PBE run on PbGeSi2O8 [C2] finished: CBM effective mass = 0.79 m_0